At the LAK on r²SCAN geometries level, an O atom (bonded to 2 In and 1 Ga; to 2 In and 2 Ga without the defect; 3.72 Å from the defect) at interstitial H (charge +1; as a hydroxyl; nearest metals Ga at 2.3 Å, In at 2.6 Å, Ga at 2.6 Å, Zn at 2.7 Å and Ga at 2.9 Å) in InGaZnO₄ with an amorphous structure (remark: such values missed their lab check; a learned potential made the glass) shows a C_Q (e²qQ/h) of ¹⁷O of 3.26 MHz.